- R-3c α-Ga2O3 with 1.56% Ce_Ga (Ce concentration 6.5×10²⁰ cm⁻³), non-SOC calculation, ordered array of neutral impurities, host at its undoped r2SCAN lattice constants: TASK on r2SCAN geometries (remark: not checked against measurements; dopant states pin the Fermi level, so the carrier count is an estimate) mean energy of the lowest minority-spin Ce f level in the conduction band (above the valence band edge) 6.72 eV, bottom of the lowest minority-spin Ce f level in the conduction band (above the valence band edge) 6.55 eV, top of the lowest minority-spin Ce f level in the conduction band (above the valence band edge) 6.82 eV, filling of the lowest minority-spin Ce f level in the conduction band 0.0 %, share on Ce of the lowest minority-spin Ce f level in the conduction band 91 %